{"compound": "[NbO(NH3)(OH)3(H2O)] dissolved in water", "system": "singlet state, distorted octahedral geometry", "method": "B3LYP-D4/C-PCM with no outer waters", "highest normal-mode frequency (harmonic) [1/cm]": 3840}
{"compound": "the reaction SiClF* → SiCl* + F* on Si-terminated IrSi(011) (axes b < a < c)", "method": "rev-vdW-DF2", "F-Si bond length in the transition state (breaking bond) [Å]": 2.20, "absolute value of the transition-state imaginary frequency, frozen slab [1/cm]": 106, "total net Bader charge of the adsorbed species in the TS geometry [e]": 0.17, "ZPE correction to Ea,fwd [eV]": -0.03}
{"compound": "one He atom on free-standing graphene with a divacancy whose 4 rim atoms are replaced by N", "method": "transition-state theory on rev-vdW-DF2 on r2SCAN+rVV10 geometries", "remark": "not checked against measurements; rough, by a factor of ten or more; no tunnelling", "log₁₀ of the per-pore translocation rate in s⁻¹ from gas at 25 °C and 1 bar": -22.4, "log₁₀ of the per-pore translocation rate in s⁻¹ from gas at 400 °C and 1 bar": -6.2}
{"compound": "orthorhombic titanium silicide (TiSi2)", "space_group": "Cmcm, No. 63", "system": "F(Ti) defect", "method": "RPBE", "remark": "not checked against measurements; a host atom left its site as it relaxed", "relative formation energy of F (most stable site = 0) under extreme Ti-rich conditions, at which a native defect forms at no energy cost [eV]": 2.56, "relative formation energy of F (most stable site = 0) under extreme Si-rich conditions, at which a native defect forms at no energy cost [eV]": 0.00, "E_f − E_f,min for F sites at mid-range chemical potentials [eV]": 0.92}